Calculated properties

When an O atom (bonded to 1 In, 2 Ga and 1 Zn; 2.70 Å from the defect) at an O vacancy with one H 6.0 Å away (charge -1; as H on metal; the missing O was bonded to 1 In and 2 Ga; the metals nearest to the vacant site are In at 2.0 Å, Zn at 2.3 Å, Ga at 2.5 Å, Ga at 3.0 Å and In at 3.1 Å) in In-Ga-Zn oxide (amorphous, 2:3:1 metal atomic ratio) is calculated with r²SCAN (remark: not checked against measurements; a learned potential made the glass; it may ionize in a larger cell; metals trap two of the electrons, and in HSE06 such forms are almost never as stable as charge +1; without the cell's charged background, about 0.2 eV higher per unit of positive charge; with the core hole its sign may differ), the initial-state contribution to the O 1s binding energy shift from the average over O atoms in the defect-free film is 0.02 eV and the O 1s binding energy shift in the initial-state approximation, relative to the same atom without the defect is 0.01 eV. We ran r²SCAN on an O atom (bonded to 1 Ga and 3 Zn; 2.83 Å from the defect) at an O vacancy (charge 0; the missing O was bonded to 2 Ga and 1 Zn; nearest metals Ga at 1.5 Å, Ga at 1.5 Å, Zn at 2.1 Å, Zn at 3.0 Å and Zn at 3.4 Å) in amorphous gallium-zinc oxide (1:5 Ga:Zn) (remark: not checked against measurements; a learned potential made the glass; with the core hole its sign may differ) and found that its initial-state contribution to the O 1s binding energy shift from the average over O atoms in the defect-free film is 0.56 eV and its O 1s binding energy shift in the initial-state approximation, relative to the same atom without the defect is 0.13 eV. When an O atom (bonded to 3 Ga; 3.16 Å from the defect) at interstitial H (charge -1; as a hydroxyl; nearest metals Ga at 2.3 Å, Ga at 2.5 Å, Ga at 2.5 Å, Ga at 2.6 Å and Ga at 2.7 Å) in In-Ga-Zn oxide (amorphous, 1:4:1 metal atomic ratio) is calculated with r²SCAN (remark: not checked against measurements; a learned potential made the glass; it may ionize in a larger cell; metals trap two of the electrons, and in HSE06 such forms are almost never as stable as charge +1; without the cell's charged background, about 0.2 eV higher per unit of positive charge; with the core hole its sign may differ), the initial-state contribution to the O 1s binding energy shift from the average over O atoms in the defect-free film is 0.44 eV and the O 1s binding energy shift in the initial-state approximation, relative to the same atom without the defect is -0.34 eV. When an O atom (bonded to 3 Ga; 2.74 Å from the defect) at an O vacancy (charge 0; the missing O was bonded to 3 Ga; nearest metals Ga at 1.4 Å, Ga at 1.6 Å, Ga at 2.0 Å, Ga at 2.8 Å and Zn at 3.1 Å) in amorphous gallium-zinc oxide (5:1 Ga:Zn) is calculated with r²SCAN (remark: not checked against measurements; a learned potential made the glass; with the core hole its sign may differ), the initial-state contribution to the O 1s binding energy shift from the average over O atoms in the defect-free film is 0.08 eV and the O 1s binding energy shift in the initial-state approximation, relative to the same atom without the defect is -0.35 eV. When an O atom (bonded to 3 In and 1 Ga; 2.75 Å from the defect) at an O vacancy holding two H (charge +2; as one H on metal and a hydroxyl; the missing O was bonded to 3 In and 1 Ga; nearest metals In at 2.1 Å, In at 2.2 Å, Ga at 2.4 Å, In at 2.4 Å and Ga at 3.7 Å) in amorphous In-Ga-Zn oxide (In:Ga:Zn = 3:2:1) is calculated with r²SCAN (remark: not checked against measurements; a learned potential made the glass; without the cell's charged background, about 0.2 eV higher per unit of positive charge; with the core hole its sign may differ), the initial-state contribution to the O 1s binding energy shift from the average over O atoms in the defect-free film is 0.23 eV and the O 1s binding energy shift in the initial-state approximation, relative to the same atom without the defect is 0.17 eV. When an O atom (bonded to 3 Ga; 3.57 Å from the defect) at interstitial H (charge +1; as a hydroxyl; nearest metals Ga at 2.3 Å, Ga at 2.4 Å, In at 2.8 Å, Ga at 3.0 Å and Ga at 3.0 Å) in amorphous indium-gallium oxide (1:2 In:Ga) is calculated with r²SCAN (remark: not checked against measurements; a learned potential made the glass; without the cell's charged background, about 0.2 eV higher per unit of positive charge; with the core hole its sign may differ), the initial-state contribution to the O 1s binding energy shift from the average over O atoms in the defect-free film is 0.23 eV and the O 1s binding energy shift in the initial-state approximation, relative to the same atom without the defect is 0.02 eV. When an O atom (neighbours Ga at 1.96 Å (which has 5 O), In at 2.15 Å (5 O), In at 2.21 Å (4 O), In at 2.31 Å (6 O); 2.65 Å from the defect) at an O vacancy holding one H (charge +1; as H on metal; the missing O was bonded to 2 In and 1 Ga; nearest metals Ga at 1.7 Å, In at 2.2 Å, In at 2.3 Å, In at 3.6 Å and In at 3.7 Å) in amorphous indium-gallium oxide (1:1 In:Ga) is calculated with r²SCAN (remark: not checked against measurements; a learned potential made the glass; without the cell's charged background, about 0.2 eV higher per unit of positive charge; with the core hole its sign may differ), the initial-state contribution to the O 1s binding energy shift from the average over O atoms in the defect-free film is 1.21 eV and the O 1s binding energy shift in the initial-state approximation, relative to the same atom without the defect is 0.65 eV. When an O atom (bonded to 2 Ga and 1 Zn; 3.11 Å from the defect) at an O vacancy with one H 3.7 Å away (charge -1; as H on metal; the missing O was bonded to 2 Ga and 1 Zn; the metals nearest to the vacant site are Zn at 1.4 Å, In at 1.9 Å, Zn at 2.3 Å, Ga at 3.0 Å and Zn at 3.3 Å) in In-Ga-Zn oxide (amorphous, 1:1:2 metal atomic ratio) is calculated with r²SCAN (remark: not checked against measurements; a learned potential made the glass; metals trap two of the electrons, and in HSE06 such forms are almost never as stable as charge +1; without the cell's charged background, about 0.2 eV higher per unit of positive charge; with the core hole its sign may differ), the initial-state contribution to the O 1s binding energy shift from the average over O atoms in the defect-free film is 0.23 eV and the O 1s binding energy shift in the initial-state approximation, relative to the same atom without the defect is -0.04 eV. We ran r²SCAN on an O atom (bonded to 3 In and 1 Ga; 3.42 Å from the defect) at an O vacancy (charge +2; the missing O was bonded to 2 In and 1 Zn; nearest metals Zn at 2.4 Å, Zn at 2.6 Å, In at 2.7 Å, In at 3.0 Å and In at 3.1 Å) in In-Ga-Zn oxide (amorphous, 2:1:3 metal atomic ratio) (remark: not checked against measurements; a learned potential made the glass; without the cell's charged background, about 0.2 eV higher per unit of positive charge; with the core hole its sign may differ) and found that its initial-state contribution to the O 1s binding energy shift from the average over O atoms in the defect-free film is 0.31 eV and its O 1s binding energy shift in the initial-state approximation, relative to the same atom without the defect is 0.00 eV. When an O atom (neighbours Ga at 1.81 Å (which has 4 O), Ga at 1.85 Å (4 O), In at 2.18 Å (5 O); 3.27 Å from the defect) at an O vacancy holding one H (charge +1; as H on metal; the missing O was bonded to 1 In and 2 Ga; nearest metals Ga at 1.6 Å, In at 2.3 Å, Ga at 2.7 Å, Ga at 2.9 Å and Ga at 3.2 Å) in amorphous indium-gallium oxide (1:5 In:Ga) is calculated with r²SCAN (remark: not checked against measurements; a learned potential made the glass; includes a lasting rearrangement of the glass; without the cell's charged background, about 0.2 eV higher per unit of positive charge; with the core hole its sign may differ), the initial-state contribution to the O 1s binding energy shift from the average over O atoms in the defect-free film is -0.29 eV and the O 1s binding energy shift in the initial-state approximation, relative to the same atom without the defect is 1.20 eV. When an O atom (bonded to 4 Zn; 2.90 Å from the defect) at interstitial H (charge -1; as H on metal; nearest metals Zn at 1.6 Å, Zn at 1.9 Å, Zn at 2.1 Å, Zn at 3.0 Å and Zn at 3.1 Å) in amorphous indium-zinc oxide (1:5 In:Zn) is calculated with r²SCAN (remark: not checked against measurements; a learned potential made the glass; usually not the lowest form at this charge; without the cell's charged background, about 0.2 eV higher per unit of positive charge; with the core hole its sign may differ), the initial-state contribution to the O 1s binding energy shift from the average over O atoms in the defect-free film is -0.03 eV and the O 1s binding energy shift in the initial-state approximation, relative to the same atom without the defect is -0.21 eV.